Computed values

Q: What does PBEsol at r2SCAN's lattice give for N on O's site next to Zr on In's site in bixbyite In2O3 (Ia-3) (charge 0, C1 symmetry)?
A: The d(N–Zr) at the defect is 2.073 Å.